## alpha-Ga2O3(0001) surface, 9.0 Å thick layer
HSE06@PBE results
theoretical smallest direct gap: 4.639 eV
experiment: bulk Ga2O3 (α (corundum), R-3c): smallest direct gap 5.3 eV

## CaMg2Bi2(0001) surface (space group P-3m1), 22.8 Å thick layer
HSE06@PBE results
theoretical smallest direct gap: 1.242 eV